| Crystal | Symmetry | Case | Theory | Result |
|---|---|---|---|---|
| CuNi3La | No. 74 | V_{Ni} (q = 0) (6-fold site), simulation box of 30 atoms | HSE06 | mean density of states in a window of roughly ±0.4 eV centred on E_F 0.359 states/eV per atom |
| YTi2Al4 | I4/mmm | - | PBEsol | mean density of states in a window of roughly ±0.4 eV centred on E_F 0.947 states/eV per atom |
| CoIrGe2 | No. 225 | - | SCAN+rVV10 | mean density of states in a window of roughly ±0.2 eV centred on E_F 0.301 states/eV per atom; average Fermi velocity 7.956 10⁵ m/s; degree of spin polarisation around E_F 30.66 %; largest local spin magnetic moment μ_spin 1.597 Bohr magnetons |
| SnZr2La (001) | No. 63 | slab thickness = 4.4 Å | r2SCAN | ionization potential (IP) 3.3 eV |